Calculated properties

## BiInO2Te in I4mm, tetragonal
SevenNet-0 (machine-learned potential) results
remark: without LO-TO splitting
highest zone-center phonon: 432 cm⁻¹

## ordered Ta0.5Nb0.5C in P3m1, trigonal
MACE-MPA-0 (machine-learned potential) results
bulk modulus: 341 GPa

## bcc niobium
PBEsol+SOC results
density of states at the Fermi level: 1.469 states/eV per atom
mean Fermi velocity: 5.880 10⁵ m/s

## ordered Zr0.5Hf0.5H2 in C2/m, monoclinic
revPBE results
remark: doubtful: it includes the strain energy of another functional's geometry
formation energy: -0.45 eV per atom

## AlBN2 in P3m1, trigonal, under biaxial strain of -1% in the (0001) plane
PBEsol results
volume: 8.0 Å³ per atom

## TiC in Fm-3m, on the lattice of VC
PET-MAD-S 1.6 (machine-learned potential) results
bulk modulus: 378 GPa
lab value: unstrained TiC (Fm-3m): bulk modulus = 240 GPa

## Li6Fe5NiO12 (lithium iron nickel oxide) in C2/m, monoclinic
PBE+U results
formation energy: -1.85 eV per atom

## mercury sulfide (HgS) in P6_3mc, hexagonal, under biaxial strain of +1.5% in the (0001) plane
WC results
lowest optical phonon at the zone centre (negative if imaginary): 20.36 cm⁻¹

## ordered Mg0.25Cd0.75Se in Amm2, orthorhombic, -1.5% uniaxial deformation along [100]
revPBE results
hole mass (harmonic mean over directions): 0.257 m_e
energy relative to the unstrained cell: 0.946 meV/atom
uniaxial stress, positive in tension: -0.652 GPa

## ordered Cd0.5Zn0.5Se in P-3m1, trigonal
optB88-vdW results
volume: 25.3 Å³ per atom

## Hf2Zr3MoN6 in Cm, -1.5% biaxial strain in the (100) plane
PET-OMat-S (machine-learned potential) results
volume: 11.4 Å³ per atom

## AuInTeSe in R3m, rhombohedral
PET-OMAD-S (machine-learned potential) results
formation energy: -0.17 eV per atom